Within r²SCAN+U, rhombohedral MnRhZrO5 in R3m, no. 160 (remark: the magnetic order is undecided) is found to have a largest atom-resolved magnetic moment of 3.62 Bohr magnetons, a magnetic polarization J of 0.50 T, an abs((N_↑ − N_↓)/(N_↑ + N_↓)) at EF of 27 % and an energetic preference for ferromagnetism over the lowest-lying alternative ordering of -4 meV per magnetic atom. tetragonal TlInTe2 in I4/mcm, no. 140 was studied in r²SCAN+rVV10, where its calculated band gap equals 0.71 eV. Experimentally, TlInTe2 (I4/mcm) has a band gap of 0.86 eV (indirect).